Computed values

We ran r²SCAN+rVV10 with HSE06 band edges on WSi2N4 on SnS and found that its band offset CBM(WSi2N4) − CBM(SnS) is -0.0947 eV.

We ran r²SCAN+rVV10 with HSE06 band edges on PbBi2Te4 on WSe2 and found that its band offset CBM(PbBi2Te4) − CBM(WSe2) is -1.43 eV.

We ran r²SCAN+rVV10 with HSE06 band edges on a lanthanum oxybromide/platinum disulfide van der Waals heterostructure and found that its band offset CBM(LaOBr) − CBM(PtS2) is 1.89 eV.

When an indium oxybromide/MgAl2Se4 van der Waals heterostructure is calculated with r²SCAN+rVV10 with HSE06 band edges, the band offset CBM(InOBr) − CBM(MgAl2Se4) is -1.07 eV.

When a tungsten disulfide/tin diselenide van der Waals heterostructure is calculated with r²SCAN+rVV10 with HSE06 band edges, the band offset CBM(WS2) − CBM(SnSe2) is 1.23 eV.

When an indium oxybromide/PtTeSe van der Waals heterostructure is calculated with r²SCAN+rVV10 with HSE06 band edges, the band offset CBM(InOBr) − CBM(PtTeSe) is 0.255 eV.

When InOBr on In2Se3-oct is calculated with r²SCAN+rVV10 with HSE06 band edges, the band offset CBM(InOBr) − CBM(In2Se3-oct) is 1.08 eV.

We ran r²SCAN+rVV10 with HSE06 band edges on SnO on InSe and found that its band offset CBM(SnO) − CBM(InSe) is 1.87 eV.